PBEsol on HSE06 geometries gives Sr on Hf's site next to Ti on Hf's site in monoclinic HfO2 [P21/c] (charge -1, spin 1/2, about C1 symmetry, nucleus: Ti with 6 O at 1.84 to 2.17 Å, part of the defect, 2.85 Å from the atom with the most spin) (remark: not checked against measurements; this charge is never the stable one) a quadrupole coupling constant eQV_zz/h for titanium-47 of -22.4 MHz.